{"formula": "orthorhombic ZnCrNiO4", "sg": "Imma", "case": "N-for-O substitution (N_O) (next to 1 Cr, 2 Ni and 1 Zn), 1 in 16", "xc": "r²SCAN", "substitution energy [eV]": 3.31}